First-principles data

Calculations on Ir(cod)(Cp)* → Ir(cyclo[CCHCHCHCH])(cod)* + H* on Ir(211) (cod: 1,5-cyclooctadiene) with RPBE//rev-vdW-DF2 (remark: the barrier may be far too high, as the path may not begin at the reactant's lowest pose; DFT didn't follow the whole path) yield an energy of the transition state relative to the gas-phase reactant of 0.05 eV.
Calculations on the reaction N2H4* → 2 NH2* on Ru(0001) precovered with 3.1 Me-amd per nm² (1.59 nm² cell, Me-amd: N,N'-dimethylacetamidinate) with r2SCAN+rVV10//rev-vdW-DF2 (remark: the same calculation in rev-vdW-DF2 missed its lab check on clean surfaces' barriers; any barrier to entering the layer is left out) yield an energy of the transition state relative to the gas-phase reactant of -0.34 eV.
With rev-vdW-DF2, we obtain for the reaction Ti(N(CH3)2)2Cl2* → Ti(CH3NCH2)(N(CH3)2)Cl2* + H* on Al-terminated Al3Ti(110) precovered with 17.1 H per nm² (cell cross-section 1.4 nm^2) (remark: this method missed its lab check on clean surfaces' barriers; the barrier may be far too high, as the path may not begin at the reactant's lowest pose; the layer rearranges into a higher form than its reference, and a lower one may exist; the search may have missed a lower arrangement of the layer; the barrier may be too low, as DFT didn't follow the whole path) an energy of the transition state relative to the gas-phase reactant of -0.07 eV and an energy of the transition state less that on the clean surface, both relative to the gas of 0.49 eV.
With rev-vdW-DF2, we obtain for the reaction MoHCp(CO)3* → MoH(CO)3* + (Cp)* on Mo(110) precovered with 9.1 NH per nm² (cell cross-section 1.75 nm^2) (remark: this method missed its lab check on clean surfaces' barriers; the layer has a lower arrangement that the search missed; the barrier may be far too high, as the path may not begin at the reactant's lowest pose; only an estimate, as no saddle converged) an energy of the transition state relative to the gas-phase reactant of -1.09 eV.
With optB88-vdW//rev-vdW-DF2, we obtain for the reaction Si3H8* → SiH3SiHSiH3* + H* on Si-terminated Mo3Si(110) precovered with 17.0 O per nm² (1.35 nm² cell) (remark: the same calculation in rev-vdW-DF2 missed its lab check on clean surfaces' barriers; the layer has a lower arrangement that the search missed; the saddle has no imaginary mode on a rigid slab; the surface itself rearranges; counts from the reactant's rearranged layer; the top may be too high, as its layer is in a higher form than the reactant's; the search may have missed a lower arrangement of the layer; may include a further rebuilding of the surface) an energy of the transition state relative to the gas-phase reactant of 0.67 eV.
Calculations on the reaction SiH3N(CH3)2* → N(CH3)2* + SiH3* on Si-terminated NbSi2(10-12) precovered with 3.9 CH3O per nm² (1.53 nm² cell) with optB88-vdW//rev-vdW-DF2 (remark: the same calculation in rev-vdW-DF2 missed its lab check on clean surfaces' barriers; only an estimate, as no saddle converged; further bonds break past the saddle) yield an energy of the transition state relative to the gas-phase reactant of -0.91 eV and an energy of the transition state less that on the clean surface, both relative to the gas of 0.30 eV.
With RPBE//rev-vdW-DF2, we obtain for the reaction Rh(Me-amd)(CO)2* → Rh(Me-amd)(CO)* + CO* on Rh(111) precovered with 15.9 Zn per nm² (1.57 nm² cell, Me-amd: N,N'-dimethylacetamidinate) (remark: the barrier may be too high, as the path starts above the reactants' lowest state) an energy of the transition state relative to the gas-phase reactant of 1.49 eV and an energy of the transition state less that on the clean surface, both relative to the gas of 2.07 eV.
With RPBE//rev-vdW-DF2, we obtain for the reaction Al(CH3CH(CH2)CH3)3* → Al(CH3CH(CH2)CH3)2* + CH3CH(CH2)CH3* on Al-terminated RuAl(100) precovered with 1.2 dmbd per nm² (1.61 nm² cell, dmbd: 2,3-dimethylbutadiene) (remark: any barrier to entering the layer is left out) an energy of the transition state relative to the gas-phase reactant of 2.53 eV.